crystal; space group; system; functional; remark; result
monoclinic Ga4Cu2As2Se3S; C2; -; PBEsol; -; bulk modulus 72 GPa
orthorhombic Ir4Ti3HfY2; C222; +1.6% uniaxial strain along [100], other dimensions held; PET-OMAD-S (machine-learned potential); -; softest optical mode frequency at q = 0 (negative if unstable) 55.76 cm^-1
tetragonal AgNiCo; I4mm; -; MACE-MPA-0 (machine-learned potential); -; bulk modulus 135 GPa
rhombohedral ZnHg4Se2Te3; R3m; -3% biaxial strain in the (11-20) plane, other dimensions held; rev-vdW-DF2; -; calculated band gap E_g 0.00 eV
Pd2Tl3; P-3m1; -; PET-OMat-S (machine-learned potential); -; bulk modulus 62 GPa
Hf2Sb; Fmmm; -; MACE-MPA-0 (machine-learned potential); -; highest Γ-point phonon frequency of the simulation cell 170.8 cm^-1
tetragonal Zr2Sb2S; I4/mmm; -; HSE06; -; calculated band gap E_g 0.00 eV
monoclinic Al2GaInB2Sb6; Cm; -; PET-OMat-S (machine-learned potential); -; volume 27.1 Å^3/atom
tetragonal PtBa3O4; I4/mmm; +1% biaxial strain in the (001) plane; BEEF-vdW; without LO-TO splitting; highest Γ-point phonon frequency 556 cm^-1
tetragonal Pb3La6O2; I4/mmm; on the lattice of La6Sn3O2; r2SCAN; -; softest optical mode frequency at q = 0 (negative if unstable) 37.07 cm^-1
triclinic Al2AgCuSe2Te2; P1; -; PBEsol; -; "longitudinal wave speed c_L in a polycrystal 4.133 km/s; polycrystalline transverse sound velocity 2.061 km/s; Debye characteristic temperature from elastic data 234.5 K"
orthorhombic SnInTlMgS4; I222; -; PBEsol; -; highest Γ-point phonon frequency of the simulation cell 363.1 cm^-1
cubic AgCaSrAs; F-43m; -; MACE-MPA-0 (machine-learned potential); -; softest optical mode frequency at q = 0 (negative if unstable) 78.32 cm^-1
trigonal Ga3In3Lu2N8; P3m1; on the lattice of Sc2In3Ga3N8; PBEsol; without LO-TO splitting; highest Γ-point phonon frequency 717 cm^-1
orthorhombic CaKCsBrI3; Imm2; -; HSE06; -; "density ρ 3.397 g/cm3; mean nearest-neighbour distance 3.190 Å; unit-cell edge length a 5.667 Å; cell parameter along the b axis 6.138 Å; lattice parameter c 18.91 Å; average distance from the K site to its 9 nearest neighbors 4.022 Å"
orthorhombic Pt5Ru; Cmmm; -; r2SCAN+rVV10; -; formation enthalpy 0.02 eV per atom
PdPtH6; R-3; +1.6% biaxial strain in the (10-10) plane, other dimensions held; r2SCAN+SOC; -; "near-Fermi-level density of states (DOS, window half-width ≈ 0.2 eV) 0.127 states/eV per atom; strain-induced change in total energy 1.193 meV/atom; average in-plane stress (σ_xx + σ_yy)/2 (tensile > 0) 1.410 GPa"
half-Heusler SnRhTa; -; -; rMGGAC; doubtful: the run may have ended in a false, metastable or unconverged electronic or spin state; calculated smallest direct gap 1.655 eV
tetragonal W2SO5; P4mm; -; PBEsol; -; formation enthalpy -1.81 eV per atom
hexagonal Al5PdY3; P-62m; -; PET-MAD-S 1.6 (machine-learned potential); -; formation enthalpy -0.71 eV per atom
triclinic Pb2Ag4S2Te3Se; P1; -; r2SCAN; without LO-TO splitting; highest Γ-point phonon frequency 233 cm^-1
HfZr2TiO8; Imm2; -; HSE06; -; calculated band gap E_g 4.16 eV
monoclinic AgCuSi2N2O2; Pm; -; MACE-MPA-0 (machine-learned potential); -; softest optical mode frequency at q = 0 (negative if unstable) 39.74 cm^-1
orthorhombic CuRu4Ta3; Pmmm; +1.5% uniaxial strain along [001]; r2SCAN; -; "d_max from Cu to its first coordination shell 3.206 Å; mean transverse normal strain -0.449 %"